DFT results

RhAu2Zn8 in No. 12 by r²SCAN => reflectance (450 nm) 56 %, reflectance (550 nm) 72 %, reflectance (633 nm) 74 %, reflectance (650 nm) 75 %
V4FeRh in P4/mmm by r²SCAN => reflectance (450 nm) 58 %, reflectance (550 nm) 62 %, reflectance (633 nm) 60 %, reflectance (650 nm) 60 %
Ba2ZnSn in No. 11 by r²SCAN => reflectance (450 nm) 43 %, reflectance (550 nm) 42 %, reflectance (633 nm) 43 %, reflectance (650 nm) 43 %
HfTiAs2 in P-6m2 by r²SCAN => reflectance (450 nm) 41 %, reflectance (550 nm) 43 %, reflectance (633 nm) 52 %, reflectance (650 nm) 53 %
CoPtP in F-43m by r²SCAN => reflectance (450 nm) 53 %, reflectance (550 nm) 56 %, reflectance (633 nm) 56 %, reflectance (650 nm) 57 %
Mg4Ir2B3 in No. 12 by r²SCAN => reflectance (450 nm) 34 %, reflectance (550 nm) 35 %, reflectance (633 nm) 40 %, reflectance (650 nm) 41 %
Fe4Rh2GaSi in P-4m2 by r²SCAN => reflectance (450 nm) 45 %, reflectance (550 nm) 57 %, reflectance (633 nm) 63 %, reflectance (650 nm) 63 %
CuCo5S8 in F-43m by r²SCAN => reflectance (450 nm) 41 %, reflectance (550 nm) 42 %, reflectance (633 nm) 41 %, reflectance (650 nm) 40 %
Zr12TaIn3 in No. 123 by r²SCAN => reflectance (450 nm) 55 %, reflectance (550 nm) 58 %, reflectance (633 nm) 59 %, reflectance (650 nm) 59 %
LaNiCu in No. 12 by r²SCAN => reflectance (450 nm) 52 %, reflectance (550 nm) 55 %, reflectance (633 nm) 56 %, reflectance (650 nm) 57 %
Mn3Pd4Sn in No. 139 by r²SCAN => reflectance (450 nm) 54 %, reflectance (550 nm) 55 %, reflectance (633 nm) 55 %, reflectance (650 nm) 56 %
YPt3 in No. 194 by r²SCAN => reflectance (450 nm) 60 %, reflectance (550 nm) 52 %, reflectance (633 nm) 49 %, reflectance (650 nm) 47 %
Ca2Pt2Cu in No. 71 by r²SCAN => reflectance (450 nm) 42 %, reflectance (550 nm) 43 %, reflectance (633 nm) 45 %, reflectance (650 nm) 45 %
La4PtZn3 in P4/mmm by r²SCAN => reflectance (450 nm) 58 %, reflectance (550 nm) 60 %, reflectance (633 nm) 59 %, reflectance (650 nm) 59 %
Ba3CaZn8 in No. 156 by r²SCAN => reflectance (450 nm) 57 %, reflectance (550 nm) 59 %, reflectance (633 nm) 60 %, reflectance (650 nm) 59 %
MgCu4Zn8 in No. 139 by r²SCAN => reflectance (450 nm) 73 %, reflectance (550 nm) 79 %, reflectance (633 nm) 79 %, reflectance (650 nm) 79 %
Mg5Rh4Zn in No. 123 by r²SCAN => reflectance (450 nm) 54 %, reflectance (550 nm) 66 %, reflectance (633 nm) 69 %, reflectance (650 nm) 69 %
Cs3PdAu2Br9 in No. 164 by r2SCAN+rVV10 => reflectance (450 nm) 14 %, reflectance (550 nm) 11 %, reflectance (633 nm) 32 %, reflectance (650 nm) 37 %
Ba2BiS3 in No. 71 by r2SCAN+rVV10 => reflectance (450 nm) 22 %, reflectance (550 nm) 29 %, reflectance (633 nm) 27 %, reflectance (650 nm) 27 %
Hf5NbN6 in C2/m by r²SCAN => reflectance (450 nm) 75 %, reflectance (550 nm) 82 %, reflectance (633 nm) 85 %, reflectance (650 nm) 85 %
Ta2VMo in No. 123 by r²SCAN => reflectance (450 nm) 50 %, reflectance (550 nm) 51 %, reflectance (633 nm) 53 %, reflectance (650 nm) 54 %
Mn6Ni16P7 in No. 225 by r²SCAN => reflectance (450 nm) 51 %, reflectance (550 nm) 52 %, reflectance (633 nm) 54 %, reflectance (650 nm) 54 %
MgPd2Sb in No. 194 by r²SCAN => reflectance (450 nm) 43 %, reflectance (550 nm) 50 %, reflectance (633 nm) 50 %, reflectance (650 nm) 49 %
SrMgAgGa2 in No. 44 by r²SCAN => reflectance (450 nm) 56 %, reflectance (550 nm) 60 %, reflectance (633 nm) 49 %, reflectance (650 nm) 49 %